First-principles data

We ran LDA on a sheet of AlBCO (space group P3m1) (2 layers) (remark: doubtful) and found that its ionization energy is 4.04 eV.